Relaxed structures from a DFT study of interstitial Ga at the Frank partial of interstitial type in Si (Fd-3m)

They can include metastable forms and reference structures, such as a clean host or a free molecule. Learned potentials proposed many of the starting structures, and made any amorphous part.

The defect in the dipole's cell (GaSi624, charge -3), relaxed in r2SCAN:
625
Lattice="20.0514 -20.3168 -0.0005 20.2121 20.3168 -0.0013 0 0 15.3992" pbc="T T T"
Si 25.345 -12.42 0.022
Si 18.624 -9.766 0.021
Si 14.124 -9.105 0.007
Si 20.873 -9.038 0.04
Si 14.137 -6.725 0.044
Si 28.054 3.35 0.042
Si 25.579 6.795 0.03
Si 18.814 9.017 0.036
Si 21.064 9.766 0.014
Si 14.336 12.388 0.018
Si 25.36 -10.082 0.059
Si 27.649 -9.563 0.103
Si 27.643 -7.189 0.115
Si 20.897 -6.692 0.08
Si 29.917 -6.632 0.125
Si 23.172 -6.035 0.099
Si 16.372 -5.878 0.068
Si 23.208 -3.672 0.132
Si 16.391 -3.503 0.118
Si 11.808 -2.797 0.122
Si 18.668 -2.736 0.126
Si 21.062 2.742 0.121
Si 23.34 3.522 0.106
Si 16.468 3.601 0.137
Si 23.352 5.905 0.059
Si 16.511 5.975 0.097
Si 9.779 6.542 0.132
Si 18.791 6.664 0.075
Si 12.048 7.119 0.118
Si 12.046 9.495 0.099
Si 14.328 10.043 0.057
Si 29.922 -4.258 0.152
Si 25.483 -3.002 0.153
Si 18.726 -0.366 0.189
Si 21.001 0.369 0.185
Si 14.18 2.891 0.168
Si 9.758 4.15 0.177
Si 25.473 -0.612 0.283
Si 14.186 0.476 0.282
Si 11.924 -0.292 0.428
Ga 29.288 1.374 0.431
Si 27.798 -0.478 0.455
Si 8.291 -1.337 1.472
Si 6.002 -1.139 1.597
Si 33.508 1.177 1.569
Si 35.75 -1.916 1.732
Si 33.62 -1.088 1.676
Si 5.939 1.121 1.653
Si 3.825 1.946 1.739
Si 37.769 1.98 1.734
Si 22.066 18.346 1.731
Si 19.708 -19.149 1.751
Si 17.536 -15.993 1.842
Si 6.398 -4.763 1.842
Si 8.517 -3.629 1.845
Si 31.253 1.618 1.785
Si 22.13 16.004 1.834
Si 19.915 19.155 1.75
Si 24.106 -16.074 1.871
Si 19.734 -15.21 1.858
Si 26.436 -13.271 1.946
Si 13.094 -13.101 1.888
Si 19.733 -12.879 1.901
Si 15.272 -12.173 1.902
Si 21.971 -12.162 1.922
Si 15.268 -9.823 1.936
Si 10.804 -9.531 1.902
Si 10.865 -7.164 1.895
Si 33.312 -4.744 1.891
Si 35.6 -4.23 1.863
Si 6.354 4.723 1.9
Si 33.357 4.909 1.878
Si 28.841 7.27 1.899
Si 22.216 9.027 1.942
Si 28.891 9.632 1.906
Si 24.443 9.889 1.922
Si 17.71 12.151 1.916
Si 24.45 12.248 1.885
Si 19.947 12.88 1.895
Si 13.248 13.244 1.943
Si 26.634 13.229 1.868
Si 19.933 15.214 1.851
Si 28.74 -10.472 2.032
Si 21.994 -9.829 1.962
Si 24.273 -9.217 1.988
Si 17.497 -8.998 1.953
Si 31.005 -7.549 2.038
Si 24.297 -6.859 2.022
Si 17.516 -6.639 1.993
Si 26.58 -6.254 2.048
Si 12.978 -5.998 1.977
Si 19.777 -5.884 2.009
Si 12.978 -3.572 2.039
Si 19.817 -3.52 2.049
Si 24.521 2.735 2.016
Si 19.906 3.523 2.042
Si 26.767 3.667 2.007
Si 31.231 3.903 1.98
Si 19.937 5.888 2.001
Si 26.728 6.084 1.977
Si 13.118 6.191 2.046
Si 22.2 6.662 1.981
Si 15.399 6.817 2.019
Si 8.692 7.471 2.043
Si 15.42 9.18 1.983
Si 17.695 9.814 1.957
Si 10.961 10.4 2.03
Si 26.614 -3.855 2.078
Si 22.104 -2.807 2.06
Si 15.236 -2.723 2.052
Si 22.144 -0.423 2.113
Si 17.584 0.423 2.121
Si 17.616 2.797 2.064
Si 10.797 3.145 2.137
Si 13.079 3.789 2.083
Si 28.928 -3.355 2.188
Si 15.319 -0.333 2.179
Si 24.413 0.329 2.164
Si 10.879 0.714 2.429
Si 28.864 -1.004 2.514
Si 8.821 -0.068 3.335
Si 30.828 0.051 3.434
Si 5.022 -1.929 3.544
Si 34.571 1.952 3.506
Si 32.505 -1.594 3.637
Si 2.864 -1.164 3.646
Si 36.735 1.18 3.638
Si 7.142 1.59 3.572
Si 20.73 -18.35 3.679
Si 36.792 -1.137 3.653
Si 2.819 1.149 3.662
Si 18.885 18.357 3.672
Si 20.813 -16.008 3.777
Si 23.033 -15.277 3.799
Si 16.461 -15.218 3.784
Si 23.065 -12.965 3.843
Si 16.415 -12.892 3.821
Si 18.63 -12.097 3.834
Si 11.944 -10.185 3.835
Si 7.59 -7.685 3.806
Si 9.716 -6.516 3.812
Si 5.191 -4.216 3.758
Si 9.743 -4.136 3.796
Si 32.241 -3.894 3.824
Si 7.443 3.871 3.821
Si 34.508 4.247 3.78
Si 29.958 6.646 3.846
Si 32.103 7.776 3.815
Si 27.744 10.277 3.833
Si 21.064 12.108 3.823
Si 23.279 12.918 3.808
Si 16.614 12.958 3.835
Si 23.232 15.241 3.765
Si 16.63 15.276 3.788
Si 18.848 16.012 3.77
Si 25.348 -12.417 3.872
Si 25.366 -10.078 3.91
Si 18.637 -9.755 3.874
Si 14.101 -9.126 3.865
Si 20.888 -9.019 3.891
Si 14.13 -6.739 3.902
Si 20.917 -6.668 3.929
Si 23.198 -5.992 3.948
Si 16.365 -5.883 3.921
Si 27.926 2.812 3.919
Si 23.352 3.513 3.943
Si 29.92 4.283 3.862
Si 23.353 5.9 3.907
Si 16.512 5.974 3.946
Si 18.791 6.664 3.923
Si 25.571 6.807 3.895
Si 18.814 9.016 3.885
Si 25.595 9.193 3.86
Si 21.064 9.765 3.864
Si 14.329 10.042 3.906
Si 14.338 12.387 3.868
Si 27.653 -9.557 3.954
Si 27.657 -7.182 3.97
Si 29.939 -6.663 4.005
Si 23.246 -3.616 3.983
Si 16.388 -3.506 3.971
Si 25.533 -2.917 4.005
Si 11.807 -2.794 3.974
Si 18.664 -2.737 3.977
Si 18.724 -0.367 4.038
Si 21 0.367 4.031
Si 21.067 2.74 3.966
Si 14.18 2.889 4.016
Si 16.468 3.6 3.986
Si 9.759 4.149 4.028
Si 9.78 6.541 3.982
Si 12.049 7.118 3.97
Si 12.048 9.493 3.953
Si 29.956 -4.3 4.066
Si 25.534 -0.495 4.114
Si 14.185 0.475 4.131
Si 27.81 0.236 4.237
Si 11.924 -0.291 4.278
Si 8.289 -1.334 5.323
Si 6.001 -1.137 5.446
Si 33.641 1.162 5.444
Si 31.345 1.35 5.378
Si 33.725 -1.103 5.539
Si 5.937 1.123 5.501
Si 19.704 -19.149 5.595
Si 35.828 -1.945 5.597
Si 3.824 1.946 5.588
Si 37.766 1.981 5.574
Si 22.059 18.349 5.577
Si 19.907 19.155 5.595
Si 24.108 -16.073 5.72
Si 17.55 -15.992 5.698
Si 19.745 -15.208 5.711
Si 13.056 -13.184 5.729
Si 15.241 -12.213 5.746
Si 10.868 -7.168 5.746
Si 6.399 -4.758 5.695
Si 33.329 -4.748 5.746
Si 35.621 -4.25 5.719
Si 8.517 -3.625 5.698
Si 31.165 3.666 5.714
Si 6.355 4.724 5.75
Si 33.285 4.802 5.702
Si 24.449 12.251 5.74
Si 19.946 12.88 5.743
Si 26.632 13.234 5.725
Si 19.932 15.214 5.699
Si 22.127 16.008 5.681
Si 26.438 -13.271 5.796
Si 19.741 -12.875 5.753
Si 21.978 -12.155 5.772
Si 15.254 -9.853 5.783
Si 22.002 -9.82 5.812
Si 10.792 -9.532 5.756
Si 24.28 -9.203 5.835
Si 17.486 -9.012 5.801
Si 17.512 -6.65 5.84
Si 12.973 -5.995 5.829
Si 26.74 3.58 5.85
Si 26.729 6.028 5.809
Si 22.199 6.656 5.83
Si 28.804 7.267 5.769
Si 22.215 9.023 5.792
Si 15.421 9.179 5.833
Si 28.886 9.627 5.763
Si 17.695 9.814 5.806
Si 24.439 9.893 5.78
Si 17.71 12.152 5.763
Si 13.256 13.24 5.797
Si 28.744 -10.471 5.881
Si 31.016 -7.563 5.907
Si 24.306 -6.84 5.868
Si 26.589 -6.23 5.891
Si 19.775 -5.887 5.856
Si 26.625 -3.822 5.923
Si 12.979 -3.571 5.89
Si 19.814 -3.524 5.896
Si 22.102 -2.803 5.91
Si 15.234 -2.722 5.902
Si 24.485 2.726 5.886
Si 17.618 2.797 5.912
Si 19.907 3.522 5.889
Si 13.081 3.785 5.933
Si 19.936 5.887 5.851
Si 13.121 6.185 5.895
Si 15.4 6.816 5.869
Si 8.693 7.471 5.893
Si 10.968 10.39 5.892
Si 28.906 -3.198 5.975
Si 22.135 -0.426 5.964
Si 15.318 -0.333 6.028
Si 24.401 0.329 6.009
Si 17.582 0.423 5.969
Si 10.798 3.144 5.987
Si 28.818 -0.753 6.257
Si 10.88 0.714 6.28
Si 8.82 -0.065 7.184
Si 30.836 0.071 7.221
Si 5.017 -1.923 7.393
Si 7.138 1.59 7.422
Si 34.62 1.947 7.398
Si 20.727 -18.349 7.527
Si 32.516 -1.585 7.452
Si 2.857 -1.163 7.495
Si 36.823 -1.142 7.522
Si 2.816 1.149 7.51
Si 36.775 1.174 7.499
Si 18.908 18.353 7.536
Si 20.821 -16.008 7.629
Si 23.039 -15.275 7.649
Si 16.446 -15.221 7.623
Si 5.187 -4.21 7.606
Si 9.748 -4.136 7.644
Si 34.487 4.24 7.615
Si 23.228 15.248 7.613
Si 16.642 15.267 7.646
Si 18.857 16.008 7.623
Si 23.069 -12.962 7.692
Si 16.409 -12.896 7.664
Si 25.351 -12.412 7.72
Si 18.626 -12.099 7.679
Si 11.942 -10.207 7.673
Si 18.634 -9.758 7.72
Si 14.095 -9.138 7.708
Si 20.886 -9.02 7.739
Si 7.594 -7.689 7.656
Si 14.129 -6.747 7.746
Si 9.714 -6.515 7.657
Si 32.244 -3.881 7.664
Si 7.441 3.87 7.671
Si 29.944 4.183 7.657
Si 29.971 6.573 7.658
Si 25.573 6.768 7.733
Si 32.092 7.747 7.652
Si 18.813 9.016 7.734
Si 25.601 9.167 7.699
Si 21.062 9.764 7.712
Si 27.737 10.272 7.681
Si 21.062 12.109 7.672
Si 14.344 12.384 7.72
Si 23.272 12.928 7.653
Si 16.621 12.951 7.689
Si 25.37 -10.07 7.757
Si 27.657 -9.548 7.8
Si 27.656 -7.167 7.813
Si 20.916 -6.669 7.777
Si 29.924 -6.597 7.825
Si 23.197 -5.99 7.795
Si 16.361 -5.887 7.768
Si 23.241 -3.614 7.832
Si 16.386 -3.51 7.817
Si 11.807 -2.79 7.823
Si 18.661 -2.74 7.824
Si 21.053 2.738 7.821
Si 27.894 2.806 7.802
Si 23.329 3.511 7.807
Si 16.472 3.6 7.837
Si 23.345 5.892 7.76
Si 16.512 5.974 7.797
Si 9.781 6.538 7.831
Si 18.791 6.663 7.773
Si 12.052 7.104 7.819
Si 12.054 9.473 7.801
Si 14.331 10.039 7.758
Si 29.935 -4.199 7.865
Si 25.528 -2.912 7.856
Si 18.718 -0.37 7.886
Si 20.989 0.365 7.879
Si 14.184 2.891 7.868
Si 9.758 4.147 7.877
Si 25.516 -0.489 7.967
Si 14.188 0.478 7.982
Si 11.927 -0.289 8.128
Si 27.775 0.273 8.103
Si 8.286 -1.333 9.17
Si 31.352 1.367 9.173
Si 5.997 -1.136 9.296
Si 33.64 1.153 9.303
Si 35.811 -1.945 9.445
Si 33.699 -1.113 9.392
Si 5.934 1.123 9.353
Si 3.819 1.945 9.438
Si 37.782 1.981 9.437
Si 22.068 18.348 9.435
Si 19.717 -19.149 9.452
Si 17.544 -15.992 9.539
Si 6.396 -4.753 9.54
Si 8.516 -3.623 9.542
Si 33.285 4.803 9.546
Si 22.131 16.007 9.535
Si 19.919 19.155 9.457
Si 24.107 -16.075 9.571
Si 19.74 -15.209 9.555
Si 26.436 -13.273 9.644
Si 13.056 -13.185 9.569
Si 19.739 -12.877 9.598
Si 15.24 -12.215 9.59
Si 21.976 -12.158 9.619
Si 15.252 -9.856 9.627
Si 10.793 -9.542 9.592
Si 17.484 -9.014 9.647
Si 10.87 -7.174 9.586
Si 33.324 -4.741 9.594
Si 35.618 -4.251 9.566
Si 31.17 3.666 9.558
Si 6.354 4.722 9.599
Si 28.823 7.224 9.591
Si 22.212 9.025 9.64
Si 28.897 9.596 9.59
Si 24.434 9.898 9.607
Si 17.713 12.149 9.618
Si 24.446 12.255 9.576
Si 19.948 12.879 9.595
Si 13.253 13.245 9.641
Si 26.627 13.24 9.564
Si 19.937 15.212 9.553
Si 28.741 -10.473 9.726
Si 21.999 -9.823 9.66
Si 24.277 -9.206 9.683
Si 31.011 -7.561 9.714
Si 24.301 -6.844 9.716
Si 17.509 -6.653 9.687
Si 26.583 -6.235 9.739
Si 12.975 -5.998 9.671
Si 19.771 -5.891 9.704
Si 12.98 -3.573 9.735
Si 19.808 -3.527 9.744
Si 15.235 -2.723 9.75
Si 24.479 2.722 9.743
Si 19.908 3.522 9.747
Si 26.731 3.587 9.724
Si 19.935 5.887 9.702
Si 26.725 6.027 9.663
Si 13.121 6.184 9.749
Si 22.196 6.659 9.681
Si 15.4 6.814 9.719
Si 8.692 7.469 9.739
Si 15.422 9.177 9.683
Si 17.697 9.811 9.658
Si 10.965 10.39 9.717
Si 26.618 -3.829 9.769
Si 28.898 -3.192 9.818
Si 22.094 -2.807 9.759
Si 22.117 -0.43 9.812
Si 17.586 0.422 9.822
Si 17.618 2.796 9.766
Si 10.797 3.144 9.837
Si 13.081 3.785 9.784
Si 15.321 -0.333 9.878
Si 24.374 0.323 9.86
Si 28.797 -0.74 10.109
Si 10.879 0.714 10.129
Si 8.82 -0.067 11.033
Si 30.825 0.103 11.023
Si 5.021 -1.925 11.246
Si 32.479 -1.579 11.306
Si 7.14 1.591 11.271
Si 34.611 1.949 11.255
Si 20.727 -18.351 11.386
Si 2.863 -1.163 11.351
Si 36.806 -1.142 11.372
Si 2.817 1.15 11.366
Si 36.766 1.174 11.351
Si 18.896 18.354 11.386
Si 20.811 -16.009 11.478
Si 23.031 -15.28 11.498
Si 16.45 -15.221 11.468
Si 23.062 -12.968 11.541
Si 16.411 -12.897 11.508
Si 18.626 -12.102 11.526
Si 11.945 -10.2 11.513
Si 7.592 -7.685 11.489
Si 9.715 -6.514 11.495
Si 5.189 -4.213 11.457
Si 9.745 -4.134 11.488
Si 32.231 -3.884 11.512
Si 7.442 3.871 11.521
Si 29.961 4.182 11.514
Si 34.494 4.245 11.458
Si 29.984 6.576 11.503
Si 32.102 7.755 11.494
Si 25.591 9.203 11.53
Si 27.744 10.276 11.503
Si 21.064 12.109 11.524
Si 23.278 12.919 11.503
Si 16.617 12.953 11.539
Si 23.232 15.241 11.465
Si 16.638 15.27 11.496
Si 18.854 16.009 11.473
Si 25.345 -12.421 11.568
Si 25.36 -10.083 11.604
Si 18.631 -9.761 11.567
Si 27.648 -9.565 11.646
Si 14.099 -9.135 11.553
Si 20.882 -9.026 11.587
Si 14.13 -6.745 11.591
Si 20.908 -6.676 11.625
Si 29.924 -6.661 11.64
Si 23.186 -6.004 11.644
Si 16.364 -5.886 11.616
Si 23.349 5.903 11.61
Si 16.512 5.974 11.648
Si 18.791 6.664 11.625
Si 25.561 6.823 11.559
Si 18.814 9.017 11.586
Si 12.047 9.493 11.648
Si 21.063 9.766 11.563
Si 14.329 10.041 11.604
Si 14.339 12.385 11.566
Si 27.643 -7.192 11.657
Si 29.936 -4.299 11.655
Si 23.228 -3.629 11.68
Si 16.387 -3.509 11.667
Si 25.512 -2.942 11.706
Si 11.808 -2.793 11.668
Si 18.663 -2.739 11.675
Si 18.724 -0.368 11.741
Si 21 0.366 11.74
Si 21.066 2.74 11.678
Si 27.905 2.803 11.66
Si 14.181 2.889 11.718
Si 23.349 3.516 11.671
Si 16.468 3.6 11.687
Si 9.758 4.149 11.727
Si 9.779 6.541 11.681
Si 12.048 7.117 11.668
Si 25.479 -0.517 11.805
Si 14.187 0.475 11.831
Si 11.925 -0.291 11.976
Si 27.715 0.228 11.95
Si 8.291 -1.336 13.021
Si 31.321 1.375 12.999
Si 6.003 -1.138 13.147
Si 33.612 1.156 13.149
Si 33.668 -1.109 13.246
Si 5.939 1.122 13.203
Si 19.703 -19.149 13.307
Si 35.788 -1.936 13.295
Si 3.826 1.946 13.29
Si 37.763 1.979 13.295
Si 22.062 18.347 13.285
Si 19.91 19.155 13.307
Si 24.106 -16.073 13.421
Si 17.532 -15.994 13.393
Si 19.731 -15.215 13.407
Si 13.071 -13.167 13.412
Si 19.727 -12.885 13.449
Si 15.253 -12.206 13.435
Si 10.801 -9.528 13.434
Si 10.865 -7.162 13.43
Si 6.399 -4.763 13.39
Si 33.32 -4.749 13.435
Si 35.612 -4.244 13.414
Si 8.518 -3.628 13.392
Si 31.191 3.692 13.43
Si 6.354 4.724 13.449
Si 33.301 4.819 13.387
Si 28.843 7.267 13.428
Si 28.891 9.63 13.426
Si 24.45 12.249 13.433
Si 19.946 12.88 13.445
Si 26.635 13.229 13.413
Si 19.933 15.214 13.403
Si 22.129 16.005 13.384
Si 26.435 -13.271 13.494
Si 21.964 -12.172 13.469
Si 15.258 -9.847 13.473
Si 21.982 -9.843 13.51
Si 24.257 -9.238 13.532
Si 17.489 -9.011 13.496
Si 17.512 -6.648 13.537
Si 12.977 -5.997 13.519
Si 26.752 3.706 13.518
Si 26.719 6.107 13.475
Si 22.199 6.663 13.531
Si 22.216 9.028 13.491
Si 15.42 9.181 13.533
Si 17.695 9.814 13.509
Si 24.442 9.891 13.466
Si 17.71 12.152 13.468
Si 13.249 13.24 13.488
Si 28.739 -10.47 13.578
Si 31.003 -7.543 13.577
Si 24.268 -6.888 13.565
Si 26.542 -6.3 13.588
Si 19.775 -5.889 13.555
Si 26.562 -3.924 13.613
Si 12.978 -3.571 13.583
Si 19.814 -3.524 13.595
Si 28.856 -3.427 13.583
Si 22.101 -2.808 13.613
Si 15.236 -2.723 13.599
Si 24.522 2.738 13.606
Si 17.615 2.797 13.614
Si 19.905 3.524 13.594
Si 13.079 3.788 13.633
Si 19.936 5.889 13.552
Si 13.118 6.19 13.596
Si 15.399 6.817 13.569
Si 8.691 7.472 13.59
Si 10.96 10.404 13.575
Si 22.146 -0.424 13.673
Si 15.319 -0.334 13.728
Si 24.42 0.325 13.73
Si 17.584 0.422 13.672
Si 10.797 3.145 13.687
Si 28.713 -1.09 13.772
Si 10.88 0.713 13.978
Si 30.664 -0.18 14.542
Si 8.822 -0.068 14.883
Si 5.023 -1.929 15.094
Si 32.435 -1.603 15.146
Si 7.143 1.59 15.122
Si 34.571 1.957 15.101
Si 20.731 -18.351 15.232
Si 2.865 -1.165 15.197
Si 36.794 -1.137 15.219
Si 2.82 1.148 15.213
Si 36.733 1.179 15.206
Si 18.886 18.357 15.235
Si 20.811 -16.009 15.328
Si 23.031 -15.279 15.349
Si 16.438 -15.22 15.324
Si 7.593 -7.692 15.346
Si 5.191 -4.216 15.306
Si 9.743 -4.139 15.341
Si 34.475 4.255 15.319
Si 32.177 7.852 15.347
Si 23.232 15.241 15.314
Si 16.63 15.277 15.346
Si 18.848 16.012 15.323
Si 23.061 -12.967 15.392
Si 16.403 -12.895 15.364
Si 18.619 -12.106 15.379
Si 11.97 -10.133 15.367
Si 9.718 -6.521 15.352
Si 32.225 -3.907 15.352
Si 7.442 3.871 15.371
Si 30.111 4.469 15.393
Si 30.066 6.778 15.354
Si 25.6 9.185 15.396
Si 27.752 10.265 15.366
Si 21.064 12.109 15.373
Si 23.279 12.919 15.355
Si 16.614 12.959 15.39
